Calculated properties

Calculations on PmRhH$_{6}$ [R$\bar{3}$m, rhombohedral] with r2SCAN yield an average electron effective mass of 0.52 m₀.